## Ge₅Si (#115)
HISS results
calculated minimum vertical band gap: 1.141 eV

## InS₆Sc₃ (#146)
MS1 results
calculated minimum vertical band gap: 2.339 eV